Computed values

compound & space group & case & functional & remark & result \\
\hline
InGa$_{6}$As$_{7}$ & R3m, rhombohedral & neutral Ga monovacancy (site 4 of 6), supercell of 42 atoms & r²SCAN+D3(BJ) & doubtful: the moment doesn't fit the electron count, so bands are partly filled on this k-mesh & net spin magnetisation per cell 1.458 Bohr magnetons; maximum local spin moment 0.205 Bohr magnetons \\
RbFeS$_{2}$O$_{8}$ & P$\bar{3}$, trigonal & Cl substitutional on O (4-fold site), 1 out of 24 & OFR2 & not the ground state & net spin magnetisation per cell 14 Bohr magnetons; maximum local spin moment 3.934 Bohr magnetons \\
Ba5V5O14 & P-3m1 & As substituting for O (2-fold site), 1 in 14 & r²SCAN & - & net spin magnetisation per cell 6 Bohr magnetons; maximum local spin moment 1.798 Bohr magnetons \\
Ga2PAs & Pmc21 & neutral P vacancy (site 1 of 2), 32-atom cell & GGA-PBEsol & doubtful & net spin magnetisation per cell 0.169 Bohr magnetons; maximum local spin moment 0.017 Bohr magnetons \\
Ca$_{3}$Sb$_{2}$S$_{4}$Te$_{2}$ & R$\bar{3}$m, rhombohedral & P substitutional on S (next to 3 Ca and 3 Sb), 1 out of 16 & r²SCAN+D3(BJ) & - & net spin magnetisation per cell 1 Bohr magnetons; maximum local spin moment 0.202 Bohr magnetons \\
LiMnPO$_{5}$ & P$\bar{1}$, triclinic & N substitutional on P, 1 out of 4 & optPBE-vdW & - & net spin magnetisation per cell 0.000 Bohr magnetons; maximum local spin moment 2.430 Bohr magnetons \\
Cs$_{2}$SrMnBr$_{6}$ & P$\bar{3}$m1, trigonal & neutral Li interstitial, supercell of 30 atoms & GGA-PBEsol & - & net spin magnetisation per cell 14 Bohr magnetons; maximum local spin moment 4.381 Bohr magnetons \\
ordered CuGa$_{0.75}$Al$_{0.25}$O$_{2}$ & P$\bar{3}$m1, trigonal & N substitutional on O (site 1 of 4), 12.5% N doping & r²SCAN+D3(BJ)-ATM & - & net spin magnetisation per cell 1 Bohr magnetons; maximum local spin moment 0.528 Bohr magnetons \\
MgSiO3 post-perovskite & Cmcm & Ag substituting for Mg, 1 in 12 & DFT-LDA & - & net spin magnetisation per cell 1 Bohr magnetons; maximum local spin moment 0.408 Bohr magnetons \\
silver hydrogen phosphate (Ag$_{2}$HPO$_{4}$) & P3$_{1}$12, trigonal & Pt substitutional on Ag (5-fold site), 1 out of 6 & r²SCAN & - & net spin magnetisation per cell 1 Bohr magnetons; maximum local spin moment 0.276 Bohr magnetons \\
Hf$_{2}$PtS$_{6}$ & P$\bar{3}$m1, trigonal & I substitutional on S (site 3 of 3), 1 out of 24 & GGA-PBEsol & doubtful & net spin magnetisation per cell 0.237 Bohr magnetons; maximum local spin moment 0.060 Bohr magnetons \\
ordered Ga$_{0.125}$Al$_{0.875}$Sb & P3m1, trigonal & Ti substitutional on Al (site 3 of 7), 1 out of 21 & DFT-LDA & - & net spin magnetisation per cell 1 Bohr magnetons; maximum local spin moment 1.088 Bohr magnetons \\
BeO & P42/mnm & Fe substituting for Be, 1 in 16 & PBEsol+SOC & - & net spin magnetisation per cell 3.999 Bohr magnetons; maximum local spin moment 3.415 Bohr magnetons; maximum absolute m$_{orb}$ over all atomic sites 0.119 Bohr magnetons \\
SrCaCr2O8 & I-4m2 & neutral O vacancy (site 2 of 2), 36-atom cell & GGA-PBEsol & - & net spin magnetisation per cell 1.932 Bohr magnetons; maximum local spin moment 1.193 Bohr magnetons \\
strontium pyroniobate (Sr$_{2}$Nb$_{2}$O$_{7}$) & C2/m, monoclinic & neutral Nb monovacancy, supercell of 33 atoms & GGA-PBEsol & doubtful: the cell isn't fully relaxed & net spin magnetisation per cell 3 Bohr magnetons; maximum local spin moment 0.592 Bohr magnetons \\
ordered Ca$_{2}$NBr$_{0.5}$I$_{0.5}$ & R$\bar{3}$m, rhombohedral & Te substitutional on Br, 1 out of 4 & AM05 & doubtful: the moment doesn't fit the electron count, so bands are partly filled on this k-mesh & net spin magnetisation per cell 0.535 Bohr magnetons; maximum local spin moment 0.081 Bohr magnetons \\
YSc$_{2}$InN$_{4}$ & Imma, orthorhombic & Hg substitutional on In, 1 out of 4 & r²SCAN & - & net spin magnetisation per cell 0.995 Bohr magnetons; maximum local spin moment 0.113 Bohr magnetons \\
MgMn2Cl6 & C2/m & neutral Cl vacancy (next to 2 Mg and 1 Mn), 36-atom cell & r²SCAN & not the ground state; doubtful: the run may have ended in a false, metastable or unconverged electronic or spin state & net spin magnetisation per cell 39 Bohr magnetons \\
ordered Sn$_{0.5}$Si$_{2.5}$N$_{4}$ & Pm, monoclinic & B substitutional on Si (site 5 of 5), 1 out of 10 & GGA-PBEsol & doubtful: the moment doesn't fit the electron count, so bands are partly filled on this k-mesh & net spin magnetisation per cell 0.686 Bohr magnetons; maximum local spin moment 0.137 Bohr magnetons \\
zirconium trisulfide (ZrS$_{3}$) & P2$_{1}$/m, monoclinic & Al substitutional on Zr, 1 out of 8 & r²SCAN+rVV10 & - & net spin magnetisation per cell 1 Bohr magnetons; maximum local spin moment 0.147 Bohr magnetons \\
Al7P2As3Sb2 & R3m & Si substituting for P (site 2 of 2), 1 in 8 & GGA-PBEsol & doubtful: the moment doesn't fit the electron count, so bands are partly filled on this k-mesh & net spin magnetisation per cell 0.546 Bohr magnetons; maximum local spin moment 0.043 Bohr magnetons \\
tiemannite (mercury selenide) & - & Sn substitutional on Se, 12.5% Sn doping & r²SCAN & doubtful & net spin magnetisation per cell 0.312 Bohr magnetons; maximum local spin moment 0.060 Bohr magnetons \\
Cs$_{2}$LuAgCl$_{6}$ & Fm$\bar{3}$m, cubic & neutral Cs monovacancy, supercell of 40 atoms & r²SCAN & - & net spin magnetisation per cell 1 Bohr magnetons; maximum local spin moment 0.115 Bohr magnetons \\
Rb$_{2}$Cu$_{2}$TiS$_{4}$ & P4$_{2}$/mcm, tetragonal & P substitutional on S, 6.25% P doping & GGA-PBEsol & - & net spin magnetisation per cell 1.002 Bohr magnetons; maximum local spin moment 0.176 Bohr magnetons \\